With r²SCAN+U, we obtain for monoclinic V<sub>6</sub>SrO<sub>11</sub> (P2<sub>1</sub>/m) a mean Bader effective charge Q<sub>B</sub> of Sr of 1.66 e, a mean Bader effective charge Q<sub>B</sub> of V of 2.03 e and a mean Bader effective charge Q<sub>B</sub> of O of -1.26 e. With r2SCAN, we obtain for tetragonal InMg<sub>2</sub>BaSi (I4mm) a mean Bader effective charge Q<sub>B</sub> of Ba of 1.21 e, a mean Bader effective charge Q<sub>B</sub> of Mg of 1.40 e, a mean Bader effective charge Q<sub>B</sub> of In of -1.81 e and a mean Bader effective charge Q<sub>B</sub> of Si of -2.20 e. Calculations on Sr3Pd2Au2Si4 (Immm) with r2SCAN yield a mean Bader effective charge Q<sub>B</sub> of Sr of 1.42 e, a mean Bader effective charge Q<sub>B</sub> of Pd of -0.81 e, a mean Bader effective charge Q<sub>B</sub> of Au of -1.25 e and a mean Bader effective charge Q<sub>B</sub> of Si of -0.03 e. Calculations on La9CSb5O4 (P4/n) with r²SCAN+rVV10 yield a mean Bader effective charge Q<sub>B</sub> of La of 1.76 e, a mean Bader effective charge Q<sub>B</sub> of C of -1.88 e, a mean Bader effective charge Q<sub>B</sub> of Sb of -1.68 e and a mean Bader effective charge Q<sub>B</sub> of O of -1.38 e. Calculations on Rh2CuZn (Cm) with r2SCAN yield a mean Bader effective charge Q<sub>B</sub> of Rh of -0.28 e, a mean Bader effective charge Q<sub>B</sub> of Cu of 0.13 e and a mean Bader effective charge Q<sub>B</sub> of Zn of 0.42 e. Calculations on monoclinic K<sub>3</sub>SiSe<sub>3</sub> (C2/m) with r²SCAN+rVV10 yield a mean Bader effective charge Q<sub>B</sub> of K of 0.80 e, a mean Bader effective charge Q<sub>B</sub> of Si of 1.66 e and a mean Bader effective charge Q<sub>B</sub> of Se of -1.36 e. With r²SCAN+rVV10, we obtain for rhombohedral UAc<sub>3</sub>Rb<sub>3</sub>Te<sub>8</sub> (R-3m) a mean Bader effective charge Q<sub>B</sub> of Rb of 0.79 e, a mean Bader effective charge Q<sub>B</sub> of Ac of 1.92 e, a mean Bader effective charge Q<sub>B</sub> of U of 1.84 e and a mean Bader effective charge Q<sub>B</sub> of Te of -1.25 e. Calculations on orthorhombic VInO<sub>4</sub> (Pnc2) with r2SCAN yield a mean Bader effective charge Q<sub>B</sub> of In of 2.04 e, a mean Bader effective charge Q<sub>B</sub> of V of 2.33 e and a mean Bader effective charge Q<sub>B</sub> of O of -1.09 e. With r2SCAN, we obtain for tetragonal ScCu<sub>4</sub>Se<sub>4</sub> (I-42m) a mean Bader effective charge Q<sub>B</sub> of Cu of 0.38 e, a mean Bader effective charge Q<sub>B</sub> of Sc of 1.62 e and a mean Bader effective charge Q<sub>B</sub> of Se of -0.78 e. Calculations on Sc2AgGa2 (P4/mbm) with r2SCAN yield a mean Bader effective charge Q<sub>B</sub> of Sc of 1.50 e, a mean Bader effective charge Q<sub>B</sub> of Ag of -0.93 e and a mean Bader effective charge Q<sub>B</sub> of Ga of -1.03 e. Calculations on orthorhombic Al<sub>2</sub>GaZnSr (Imm2) with r2SCAN yield a mean Bader effective charge Q<sub>B</sub> of Sr of 1.33 e, a mean Bader effective charge Q<sub>B</sub> of Zn of -0.49 e, a mean Bader effective charge Q<sub>B</sub> of Ga of -1.52 e and a mean Bader effective charge Q<sub>B</sub> of Al of 0.34 e. With r2SCAN, we obtain for Rh (Cmcm) a mean Bader effective charge Q<sub>B</sub> of Rh of 0.00 e. Calculations on triclinic Y<sub>3</sub>La<sub>3</sub>Ca (P-1) with r2SCAN yield a mean Bader effective charge Q<sub>B</sub> of Ca of 1.05 e, a mean Bader effective charge Q<sub>B</sub> of La of -0.24 e and a mean Bader effective charge Q<sub>B</sub> of Y of -0.06 e. With r2SCAN, we obtain for tetragonal AlZn<sub>2</sub>MgBa (I-4m2) a mean Bader effective charge Q<sub>B</sub> of Ba of 1.17 e, a mean Bader effective charge Q<sub>B</sub> of Mg of 1.34 e, a mean Bader effective charge Q<sub>B</sub> of Zn of -1.21 e and a mean Bader effective charge Q<sub>B</sub> of Al of -0.08 e. With r2SCAN, we obtain for orthorhombic ordered Hf<sub>0.5</sub>Zr<sub>1.5</sub>Ni (Fmm2) a mean Bader effective charge Q<sub>B</sub> of Hf of 0.63 e, a mean Bader effective charge Q<sub>B</sub> of Zr of 0.78 e and a mean Bader effective charge Q<sub>B</sub> of Ni of -1.49 e. With r2SCAN, we obtain for orthorhombic CuPt<sub>2</sub>Ge (Fmmm) a mean Bader effective charge Q<sub>B</sub> of Pt of -0.50 e, a mean Bader effective charge Q<sub>B</sub> of Cu of 0.36 e and a mean Bader effective charge Q<sub>B</sub> of Ge of 0.64 e.